Calculated properties

Calculations on LaGdSb4 (space group Cmc21, orthorhombic) with DFT-r2SCAN yield an E_f of -0.95 eV atom⁻¹.

Calculations on K2LiLuSb2 (space group P-4m2, tetragonal) with DFT-r2SCAN yield an E_f of -0.87 eV atom⁻¹.

Calculations on alpha-silicon nitride with DFT-r2SCAN yield an E_f of -1.28 eV atom⁻¹. When it is measured, the formation enthalpy is -828.9 kJ/mol (α).

With DFT-r2SCAN, we obtain for CuAl2-type dimolybdenum boride (spin-unpolarized) an E_f of -0.33 eV atom⁻¹. When Mo2B (I4/mcm) is measured, the formation enthalpy is -25.5 kcal/mol, or -0.369 eV/atom (298 K).

Calculations on IrO3 (space group Pnma) with r²SCAN+rVV10 yield an E_f of -0.62 eV atom⁻¹.

With DFT-HSE06, we obtain for Rb2MnGeCl6 (space group Fm-3m, cubic) an E_f of -1.58 eV atom⁻¹.

With DFT-r2SCAN, we obtain for Mn6Zn2CN (space group P4/mmm, tetragonal) an E_f of -0.25 eV atom⁻¹.

Calculations on Sr2BeN2 (space group C2/m) with DFT-r2SCAN yield an E_f of -0.88 eV atom⁻¹.

With DFT-r2SCAN, we obtain for Cs3Ta2Te6 (space group C222, orthorhombic) an E_f of -0.85 eV atom⁻¹.

Calculations on Fe2O3 (space group I212121) with r²SCAN+U yield an E_f of -1.66 eV atom⁻¹. Experimentally, Fe2O3 (R-3c) has a formation enthalpy of -824.2 kJ/mol.

Calculations on Fe4HgSb12 (space group Im-3, cubic) with DFT-r2SCAN yield an E_f of 0.05 eV atom⁻¹.

Calculations on Na3Au2O4F (space group C2/m, monoclinic) with DFT-r2SCAN yield an E_f of -1.29 eV atom⁻¹.

Calculations on tetragonal thallium perrhenate with r²SCAN+rVV10 yield an E_f of -1.66 eV atom⁻¹.

Calculations on vanadium(III) oxyfluoride (space group P41212, tetragonal) with r²SCAN+rVV10 yield an E_f of -2.98 eV atom⁻¹.

Calculations on ScVC2 (space group R-3m, rhombohedral) (spin-unpolarized) with DFT-r2SCAN yield an E_f of -0.57 eV atom⁻¹.

With DFT-PBE, we obtain for KV2Se4 (space group P-1) an E_f of -0.89 eV atom⁻¹.